Computed values

[HISS] an O vacancy near the interface of SiO2 on 4H-SiC(1-100), 4.4 Å into the amorphous SiO2 from interface 1, at a site bonded to 2 Si (remark: one site in one model; a metastable level in HSE06; the same calculation in HSE06 missed its lab check): transition level above valence band of 4H-SiC (+2/+1) = 1.53 eV, transition level above valence band of 4H-SiC (+1/0) = 0.41 eV
[HISS] near-interfacial O_i defect in the Al2O3-on-4H-SiC(0001) structure, C-face 4H-SiC(000-1)/Al2O3 interface 2, 5.0 Å on the 4H-SiC side, 1 C + 2 Si coordination for charge +2, 3 Si coordination for charge -2 (remark: one site in one model; one charge is only metastable; the same calculation in HSE06 missed its lab check): transition level above valence band of 4H-SiC (+2/+1) = -0.14 eV